Task: estimate the ωB97M-V//r2SCAN+rVV10 result for the reaction N-H* + N-Hf(NH2)3* → (N)2Hf(NH2)2* + NH3 (condensation; following N-H* + HfCl4 → N-HfCl3* + HCl and then N-HfCl3* + NH3 → N-HfCl2(NH2)* + HCl and then N-HfCl2(NH2)* + NH3 → N-HfCl(NH2)2* + HCl and then N-HfCl(NH2)2* + NH3 → N-Hf(NH2)3* + HCl; the grafted Hf is bonded to one NH and one NH2 of the surface) on AlN(10-10) fully covered by NH2 on the top Al sites and H on the top N sites, one per site (periodic surface cell, 0.93 nm²) (remark: not checked against measurements; the path ends above the lowest product, and the step's own rise may be far lower).
Answer: Ea,overall incl. desorption (largest energy increase from any state to a later one) 1.57 eV

Q: What does HSE give for Mn on Hf's site in HfZrO4 (P-1) (an ordered alloy) (remark: less sure for a partly filled d or f shell; the host's gap may be too narrow; this method missed its lab check)?
A: The (0/-1) charge transition level above the VBM is 1.88 eV, the (0/-1) charge transition level below the CBM is 3.57 eV, the (-1/-2) charge transition level above the VBM is 2.80 eV and the (-1/-2) charge transition level below the CBM is 2.65 eV.

Q: What does GGA-PBEsol give for an isolated In adatom on Mg(0001) (remark: the same calculation in r2SCAN+rVV10 missed its lab check on barriers)?
A: The minimum activation energy for surface diffusion by hopping is 0.006 eV.

Task: estimate the HSE06 ΔSCF on r2SCAN geometries result for an O atom (neighbours Ga at 1.89 Å (which has 4 O), Ga at 1.92 Å (4 O), Ga at 1.97 Å (6 O), Zn at 2.07 Å (6 O)) in Ga-Zn-O in the amorphous phase (Ga:Zn at. ratio 5:1) (quenched sample no. 3, free of defects) (remark: not checked against measurements; a learned potential made the glass).
Answer: O 1s core-level binding energy shift relative to the O average in the defect-free film 0.47 eV

Q: What does PBEsol on HSE06 geometries give for a substitutional S atom complexed with a substitutional Te atom in Si-I (charge +1, spin 1/2, about Cs symmetry, nucleus: Si with 4 Si at 2.35 to 2.36 Å, 3.87 Å from the atom with the most spin) (remark: probably depends on the cell's size; sensitive to the k-mesh)?
A: The net unpaired spin inside the atomic Voronoi polyhedron is 0.008 electrons.

Q: What does ωB97M-V//r2SCAN+rVV10 give for the etch step NF3(g) → F (on 1 Ga) + NF2 (on 1 P) (NF3 breaking its N-F bond) on clean (110) surface of GaP (1.25 nm^2 surface supercell) (remark: not checked against measurements)?
A: The intrinsic activation energy (relative to the adsorbed reactant) is 0.37 eV, the ETS relative to the separated reactants is 0.10 eV, the backward reaction barrier is 2.46 eV and the overall barrier height, max(Ej − Ei) for state j after state i is 0.37 eV.

Q: What does r2SCAN+rVV10 on r2SCAN geometries give for the recoil ejection of Cl from the surface of initially bare cubic TaN(100), then modified (N replaced by 3 Cl: 5.2 per nm²) (outward normal impulse on an outermost chlorine atom bound to the surface via 4 tantalum neighbors, 0.77 nm² simulation cell at 0 K) (remark: not checked against measurements)?
A: The single-point removal energy of neutral Cl with no geometry optimization is 4.95 eV.

Q: What does LDA on r2SCAN+rVV10 geometries give for a Pca2_1 ZrO2 (111) slab in vacuum (6 cation layers) (polar axis c, 1 OH⁻ on the positive face and 1 H⁺ on the negative face, with 2 Gd for Zr and 1 O vacancy per 46 Å² cell, dopants in the outermost cation layer at the negative face) (remark: the same calculation in r2SCAN+rVV10 missed its lab check; includes a lasting rearrangement of the host; the doped film is only metastable with the dopants in the middle)?
A: The segregation energy E_seg relative to the centre of the film (negative if favourable) is -0.615 eV per Gd.

Task: estimate the r2SCAN molecular dynamics result for the recoil ejection of Br from the surface of initially bare amorphous HfO2 surface with O replaced by 2 Br (0.8 per nm²) (Br sitting 0.40 Å below the top atom, 2-fold coordinated to substrate Hf, kicked straight out along the normal, lateral cell area 1.19 nm², 0 K) (remark: not checked against measurements; the fragment may still share charge with the slab where its flight was stopped; a learned potential made the glass; from the kinematics of one elastic head-on hit from behind, so not a sputtering threshold).
Answer: He ion energy at which the maximum energy transfer equals the threshold recoil energy 35.1 eV, Ne ion energy at which the maximum energy transfer equals the threshold recoil energy 9.92 eV, Ar ion energy at which the maximum energy transfer equals the threshold recoil energy 7.18 eV, Kr ion energy at which the maximum energy transfer equals the threshold recoil energy 6.39 eV, Xe ion energy at which the maximum energy transfer equals the threshold recoil energy 6.79 eV and minimum incident electron energy to transfer the threshold recoil energy 195 keV

Q: What does PBEsol on r2SCAN+rVV10 geometries give for rutile TiO2 codoped with 4 Mg_Ti and 8 Sb_Ti per 12 f.u. (most stable configuration found, fully relaxed, P42/mnm symmetry, ideal rutile axes, a ≤ b) (remark: this method missed its lab check)?
A: The optical relative permittivity parallel to a is 4.10, the ion-clamped dielectric constant along b is 4.10 and the ε∞ along c is 4.41.

Q: What does G0W0@ωB97X-D3(BJ)//ωB97X-D3(BJ) give for gaseous MnH(CO)3 (name: tricarbonylhydridomanganese) (remark: not checked against measurements; a ground state's spin is unsure)?
A: The vertical ionization energy from occupied level 7 (counted from the HOMO, degenerate levels as one) is 10.3 eV, the vertical ionization energy from occupied level 8 (counted from the HOMO, degenerate levels as one) is 14.3 eV, the vertical ionization energy from occupied level 9 (counted from the HOMO, degenerate levels as one) is 15.1 eV, the vertical ionization energy from occupied level 10 (counted from the HOMO, degenerate levels as one) is 15.8 eV, the vertical ionization energy from occupied level 11 (counted from the HOMO, degenerate levels as one) is 16.6 eV and the vertical ionization energy from occupied level 12 (counted from the HOMO, degenerate levels as one) is 16.8 eV.

Q: What does HSE06 ΔSCF on r2SCAN geometries give for a random atom in amorphous multicomponent oxide with In, Ga and Zn cations in a mole ratio of 1:3:2 (undefected) (remark: not checked against measurements; a learned potential made the glass)?
A: The Ga 2p BE shift vs. the defect-free film's Ga mean (average of 16 sites) is -0.05 eV, the ΔBE(Ga 2p) relative to the Ga mean in the defect-free film (min of 16 sites) is -0.56 eV, the Ga 2p binding energy minus its mean over Ga atoms in the defect-free film, highest of 16 sites is 0.34 eV, the 1-sigma scatter of the gallium 2p core-electron binding energy shift (ΔCEBE) across 16 sites is 0.22 eV, the ΔEB(Ga 2p) relative to the Ga average in the defect-free film (mean of the 13 sites coordinated to 4 O) is -0.04 eV and the ΔEB(Ga 2p) relative to the Ga average in the defect-free film (mean of the 3 sites coordinated to 5 O) is -0.09 eV.

Task: estimate the r²SCAN result for Ni at the coincidence interface of Mo(110) with bcc Ta(110) (substituting for Mo 1.3 Å from the interface plane, one solute atom per 0.63 nm², matched at 9:8 surface cells, rotated by 19.5°, Ta strained by 1.1% and 1.1%) (remark: not checked against measurements; an idealized interface, with no sites tried inside the Ta; an atom of the conductor has entered the other material).
Answer: dopant or impurity segregation energy, bulk Mo substitutional site as zero (negative if trapped) 0.09 eV

Task: estimate the harmonic transition-state theory on r2SCAN+rVV10//rev-vdW-DF2 result for the dissociation of adsorbed Si3H8 into adsorbed SiH3SiH2 and SiH3 on Si-terminated TaSi2(10-12) with 7.9 preadsorbed Br atoms per nm² (cell cross-section 1.53 nm^2) (remark: the same calculation in rev-vdW-DF2 missed its lab check on clean surfaces' barriers; the surface itself rearranges; an adsorbed state may be short-lived; the layer has a lower arrangement that the search missed; the layer rearranges into a higher form than its reference, and a lower one may exist; may include a further rebuilding of the surface; only an estimate, as no saddle converged).
Answer: common logarithm of the rate constant of the back reaction in s⁻¹ per site, at 300 °C and unit coverages 1.7

Task: estimate the r2SCAN-D4//ωB97X-D3(BJ) result for the gas-phase abstraction Pt(CH3)2(cod) + O → Pt(cyclo[CH2CH2CHCHCH2CHCHCH])(CH3)2 + OH (cod: 1,5-cyclooctadiene) (remark: the same calculation in ωB97M-V missed its lab check on activation energies).
Answer: activation enthalpy ΔH‡ at 298 K for the triplet pathway from isolated reactants -84.2 kJ/mol

Q: What does rev-vdW-DF2//r2SCAN+rVV10 give for the reaction OH* → O* + H* (decomposition of an adsorbed fragment; the group's H moves to a surface N atom that is three or more bonds from its site, and its O atom bonds to a surface In atom that is two bonds from its site) at two bonded surface atoms (In-OH and N-H) on otherwise unpassivated InN(10-10) surface (periodic surface cell, 1.61 nm²) (remark: r2SCAN+rVV10 missed its lab check on barriers)?
A: The activation energy barrier (Ea) is 0.88 eV and the backward reaction barrier is 0.68 eV.